Calculated properties

With Boltzmann equation in r2SCAN+rVV10, we obtain for Rb2SnSiTe4 in P21/c (temperature: 300) a mean phonon Γ/ω (r2SCAN+vdW, 300 K) of 8.1 %. Calculations on Cs4HgGa2GeTe8 in Cc with r2SCAN meta-GGA yield a bulk modulus of 17 GPa. Calculations on Sr3WO6 in Cmce with r2SCAN+U yield a magnetization M of 0.0 μB/atom. With HSE06 hybrid DFT, we obtain for trigonal TiSi₃C₄ in P3m1 a magnetization M of 0.0 μB/atom. With r2SCAN meta-GGA, we obtain for a (101̄7) slab of rhombohedral ScTi₃Mo₂C₆ in R3̄m a surface formation energy of 2.4 J/m2. With r2SCANh, we obtain for Cd2Sn2GeTe3SeS in P3m1 a calculated Eg (direct) of 1.09 eV, a calculated band gap including spin-orbit coupling of 0.93 eV, a crystallographic density Dx of 5.75 g/cm^3 and an E_hull (compound itself excluded from the hull) of 54 meV per atom. Calculations on Cd2AsI in Pmn21 with r2SCAN+rVV10 with independent particles and HSE06's gap, where absorption reaches 1 per μm yield an absorption onset (α = 1 μm⁻¹) of 0.55 eV. Calculations on tetragonal CuAlSi₂As₄ in I4̄ with HSE06 hybrid DFT yield a calculated Eg (direct) of 1.42 eV.